Computed values

B2 CoSi, -1.6% uniaxial strain along [001]
functional: GW (G0W0@PBEsol)
density of states within about 0.2 eV of the Fermi energy: 0.828 states/eV per atom
spin polarization near the Fermi level: -57.47 %

hexagonal Ti$_2$WRuN$_4$ (space group P$\bar{6}$m2, No. 187)
functional: DFT (r2SCAN)
density of states within about 0.2 eV of the Fermi energy: 0.526 states/eV per atom

tetragonal NbPt$_6$Ga (space group P4/mmm, No. 123)
functional: WC
density of states within about 0.2 eV of the Fermi energy: 0.321 states/eV per atom

tetragonal Pd$_5$Ag$_2$Te (space group I4mm, No. 107), -2.4% uniaxial strain along [001]
functional: optB88-vdW
density of states within about 0.2 eV of the Fermi energy: 0.441 states/eV per atom

monoclinic Hf$_3$Se$_4$Te$_2$ (space group C2/m, No. 12), at 2 GPa
functional: DFT-LDA
density of states within about 0.2 eV of the Fermi energy: 0.167 states/eV per atom

hexagonal close-packed Zn
functional: MS2
density of states within about 0.2 eV of the Fermi energy: 0.174 states/eV per atom
average band velocity magnitude at E$_F$: 14.91 10⁵ m/s

rhombohedral In$_3$AlP$_4$ (space group R$\bar{3}$m, No. 166), -3% uniaxial strain along [0001]
functional: OFR2
density of states within about 0.2 eV of the Fermi energy: 0.466 states/eV per atom

cubic Co$_7$Cu (space group Fm$\bar{3}$m, No. 225)
functional: WC
density of states within about 0.2 eV of the Fermi energy: 1.139 states/eV per atom
spin polarization near the Fermi level: -72.99 %
maximum local spin moment: 1.615 μB

hexagonal HgO (space group P6$_3$mc, No. 186)
functional: r2SCAN-L
density of states within about 0.2 eV of the Fermi energy: 0.085 states/eV per atom

tetragonal K$_2$TiFCl$_4$ (space group P4/mmm, No. 123)
functional: DFT (PBEsol)
density of states within about 0.2 eV of the Fermi energy: 0.605 states/eV per atom
spin polarization near the Fermi level: 100 %
maximum local spin moment: 0.772 μB

orthorhombic Ge$_2$Si$_2$C (space group Imm2, No. 44), -2.4% biaxial strain in the (100) plane
functional: TM
density of states within about 0.2 eV of the Fermi energy: 0.069 states/eV per atom

orthorhombic BaIr$_2$Ga$_5$ (space group Immm, No. 71), +3% shear strain between [001] and [100]
functional: hybrid DFT (HSE06)
density of states within about 0.2 eV of the Fermi energy: 0.356 states/eV per atom

tetragonal BaRu$_2$GeP (space group I4mm, No. 107)
functional: DFT (PBEsol)
density of states within about 0.2 eV of the Fermi energy: 0.428 states/eV per atom
shear modulus (VRH average): 52.97 GPa
polycrystalline Young's modulus (Hill): 130.1 GPa
elastic stiffness c11: 186.5 GPa
elastic stiffness c12: 83.27 GPa
elastic stiffness c13: 52.19 GPa

VSe2 (space group P42/mnm)
functional: DFT-LDA
density of states within about 0.2 eV of the Fermi energy: 0.921 states/eV per atom
maximum local spin moment: 0.000 μB

tetragonal Ba$_2$SrGaO (space group P4/mmm, No. 123)
functional: DFT (PBEsol)
density of states within about 0.2 eV of the Fermi energy: 0.706 states/eV per atom
shear modulus (VRH average): 22.30 GPa
polycrystalline Young's modulus (Hill): 56.08 GPa
elastic stiffness c11: 67.00 GPa
elastic stiffness c12: 14.91 GPa
elastic stiffness c13: 28.62 GPa

orthorhombic HfGa$_2$ (space group Cmcm, No. 63)
functional: optB88-vdW
remark: doubtful
density of states within about 0.2 eV of the Fermi energy: 0.529 states/eV per atom